{"formula": "Ni4Zn", "sg": "R-3m", "xc": "DFT (r2SCAN)", "computed band gap E_g [eV]": 0.00}
{"formula": "SrCoO3", "sg": "C2/c", "xc": "hybrid DFT (HSE06)", "computed band gap E_g [eV]": 2.92}
{"formula": "Ba3In2Te6", "sg": "C2/c", "xc": "hybrid DFT (HSE06)", "computed band gap E_g [eV]": 2.10}
{"formula": "NiPt2Al4", "sg": "R-3m", "xc": "DFT (r2SCAN)", "computed band gap E_g [eV]": 0.00}